Calculated properties

When the reaction OH* + PhSH → SPh* + H2O (PhSH = benzenethiol) on amorphous SiO2 with 4.1 OH per nm² (1.45 nm² cell, gas at 10 Pa) is calculated with transition-state theory on optB88-vdW//r2SCAN+rVV10 (remark: not checked against measurements; one patch of a glass that a learned potential made; the slab has a lower form), the E_a for desorption of the gaseous product (Arrhenius, 250 °C) is 0.17 eV and the common logarithm of k_des in s⁻¹ for the volatile product at 250 °C is 12.8.